Formula  Case  Method  Remark  net areal density of Ir atoms added per cycle at 200 °C [atoms/nm²]  net areal density of Ir atoms added per cycle at 300 °C [atoms/nm²]
thermal atomic layer deposition of Ir on Ir(111) from Ir(acac)(CO)$_{2}$ and O$_{3}$, with the metal precursor dosed first  doses: 10 Pa for 2 s then 100 Pa for 10 s, with 5 s purges, acac: acetylacetonate  a mean-field microkinetic model on rev-vdW-DF2 (worse than guessing on published processes)  this model missed its lab check; the model has no sink for the precursor's carbon, so any that stays limits growth; saturation is unsure, as dense layers rebuild the surface; self-limited growth  2.9  3.9